Simulation summary

Formula & Space group & Theory & Result \\
\hline
orthorhombic TlNi$_{2}$Dy$_{2}$ & Cmmm, No. 65 & DFT-r2SCAN & theoretical density 10.61 g/cm3; energy relative to competing phases -38 meV atom⁻¹; DOS(E$_{F}$) 0.51 per eV per atom \\
orthorhombic CoTc$_{5}$ & Cmmm, No. 65 & DFT-r2SCAN & theoretical density 11.13 g/cm3; energy relative to competing phases 91 meV atom⁻¹; energy of cohesion 5.91 eV/atom; DOS(E$_{F}$) 0.96 per eV per atom \\